Calculated properties

Crystal  Symmetry  Functional  Mean atomic volume [Å3/atom]
SrPdPb3  I4mm  LDA  27.4